DFT results

Cs2MgTe2 (Ibam) by r²SCAN+rVV10 → average volume per atom 44.2 Å^3/atom
SiOS3 (P3_1) by r2SCAN → average volume per atom 25.9 Å^3/atom
Cd8Sb2Te5 (C2/c), (107) surface by r²SCAN+rVV10 → valence band maximum below the vacuum level 5.06 eV
PdTa12Mo11O48 (palladium tantalum molybdenum oxide) (Fmmm) by r²SCAN+U → calculated band gap 1.00 eV
L12 Ni3Pd (Pm-3m) by r2SCAN → density ρ 9.99 g/cm3, energy relative to competing phases 44 meV/atom, cohesive energy 4.48 eV/atom, DOS(EF) 1.24 per eV per atom
TlCdHgNbZr4B8 (P3m1) by r2SCAN → calculated band gap 0.00 eV
Cd2Nb2O7 (cadmium pyroniobate) (I-42d) by r2SCAN → formation enthalpy -2.35 eV/atom
LuAsO4 (lutetium arsenate) (Cmcm) by HSE06 → calculated minimum direct band gap 5.63 eV